compound & space group & case & method & remark & net spin moment of the cell [μB] & largest spin moment on one atom [μB] \\
\hline
HfZrSe4 & P-3m1 & Br-on-Se substitution (next to 3 Zr), biaxial ε_∥ = +1.5% on (0001), 6.25% Br & HSE06 hybrid DFT & doubtful & 0.500 & 0.082 \\
TaNb2P3 & Cm & neutral Nb vacancy defect (site 4 of 4), simulation box of 36 atoms & GGA-PBEsol & doubtful: the moment doesn't fit the electron count, so bands are partly filled on this k-mesh & 0.534 & 0.049 \\